Within r2SCAN meta-GGA, Sc₂Cr₄Si₅ in Ibam is found to have an electrons per atom (filled shells, Sc 3d) of 2.1, a band centre from the Fermi level (filled shells, Sc 3d) of -2.60 eV, an electrons per atom (filled shells, Cr 3d) of 5.3, a band centre from the Fermi level (filled shells, Cr 3d) of -2.31 eV, an electrons per atom (filled shells, Si 3p) of 2.9 and a band centre from the Fermi level (filled shells, Si 3p) of -3.97 eV.
Within r2SCAN meta-GGA, ScZrZn in I4mm is found to have an electrons per atom (filled shells, Sc 3d) of 1.9, a band centre from the Fermi level (filled shells, Sc 3d) of -1.05 eV, an electrons per atom (filled shells, Zr 4d) of 3.4, a band centre from the Fermi level (filled shells, Zr 4d) of -1.15 eV, an electrons per atom (filled shells, Zn 3d) of 9.9 and a band centre from the Fermi level (filled shells, Zn 3d) of -7.19 eV.